First-principles data

Crystal	Space group	System	Functional	Remark	Result
diiron trioxide (Fe2O3)	R-3c	(10-11) slab, 5.8 Å thick	r²SCAN	-	near-EF spin polarization 18.86 %; maximum site-projected spin moment 2.939 μ_B
dicerium trioxide (Ce2O3)	P-3m1	(0001) slab, 5.9 Å thick	GGA-PBEsol	-	near-EF spin polarization 99.49 %; maximum site-projected spin moment 0.919 μ_B
O'3-sodium nickel dioxide	C2/m	(100) slab, 10.1 Å thick	GGA-PBEsol	doubtful: two programs disagree under PBEsol	near-EF spin polarization -47.02 %
VCo2Al	Fm-3m	neutral Co vacancy, 32-atom cell	GGA-PBEsol	doubtful: the average over energy may be far from the value at the Fermi level itself, and can even change the other way	near-EF spin polarization 50.04 %
elemental iron (Fe)	-	film, in (111) orientation,, ≈8 Å thick, Fe → Mn substitution at the outermost Fe sites	GGA-PBE	-	near-EF spin polarization -21.63 %; maximum site-projected spin moment 3.901 μ_B
PdCoMn2	P4/mmm	(110) slab, 4.1 Å thick	GGA-PBEsol	doubtful	near-EF spin polarization -5.40 %
Cr2SbBr2I	Pmm2	-	rev-vdW-DF2	-	near-EF spin polarization 83.65 %; maximum site-projected spin moment 3.368 μ_B
inverse Heusler CoMn2Si	-	-	LAK	doubtful: the average over energy may be far from the value at the Fermi level itself, and can even change the other way	near-EF spin polarization -46.40 %
Au5CuNi6	Pmm2	-	DFT-LDA	doubtful	near-EF spin polarization -25.06 %
CsCl-type OsZr	-	Co atom occupying an Os lattice site (Co(Os)), dopant: Co, 12.5%	GGA-PBE	-	near-EF spin polarization 22.27 %; M_tot per cell 1.029 μ_B; maximum site-projected spin moment 1.157 μ_B
TiVS4	P2/m	-	PBE+D3(BJ)	doubtful	near-EF spin polarization 20.36 %; maximum site-projected spin moment 0.346 μ_B
CoPt2Cu	Pmmm	(110) surface, 6.5 Å film	GGA-PBEsol	doubtful	near-EF spin polarization -61.25 %